Compound & Case & Theory & Remark & Result \\
\hline
amorphous Si$_{3}$N$_{4}$ surface with 4.3 NH$_{2}$ nm⁻² and 4.3 NH nm⁻² & reaction N-H* + Hf(NMe2)4 → N-Hf(NMe2)3* + HNMe2 (Hf(NMe2)4 = tetrakis(dimethylamido)hafnium) at a full inhibitor layer of pinacolborane (bound by HBpin + H* → BC6H12O2* + H2; 1.7 per nm²), less one molecule per cell,, simulation cell cross-section 1.16 nm² & r²SCAN+rVV10 & one patch of a glass that a learned potential made; the slab has a lower form & transition-state Bader charge of the reacting Hf atom 2.49 e \\
amorphous HfO$_{2}$ with 6.7 OH/nm² & reaction [C5H13O2Si]* + MoCl5 → Cl* + [C5H13O2Si]MoCl4* at a full inhibitor layer of trimethoxy(propyl)silane (bound by Si(nPr)(OMe)3 + H* → SiC5H13O2* + CH4O; 2.5 per nm²), simulation cell cross-section 1.19 nm² & r²SCAN+rVV10 & an unconfirmed saddle; one patch of a glass that a learned potential made & transition-state Bader charge of the reacting Hf atom 2.73 e; transition-state Bader charge of the reacting O atom -1.34 e; transition-state Bader charge of the reacting Mo atom 2.02 e; transition-state Bader charge of the reacting Cl atom -0.71 e \\
clean (111) surface of copper & reaction HfCp(NMe2)3 → Hf(C5H5)(NMe2)2* + NMe2* (HfCp(NMe2)3 = (cyclopentadienyl)tris(dimethylamido)hafnium) at a full inhibitor layer of thiophene (bound by thiophene → C4H3S* + ½ H2; 4.7 per nm²), less one molecule per cell,, simulation cell cross-section 1.48 nm² & r²SCAN+rVV10 & a surface atom is drawn up, over an unknown barrier; an unconfirmed saddle; the inhibitors move aside, over an unknown barrier & transition-state Bader charge of the reacting Hf atom 2.27 e; transition-state Bader charge of the reacting N atom -1.17 e \\
clean (0001) surface of cobalt & reaction Hf(OiPr)4 → Hf(OiPr)3* + OiPr* (Hf(OiPr)4 = tetraisopropoxohafnium), simulation cell cross-section 1.47 nm² & r²SCAN+rVV10 & - & transition-state Bader charge of the reacting Hf atom 2.33 e; transition-state Bader charge of the reacting O atom -1.17 e \\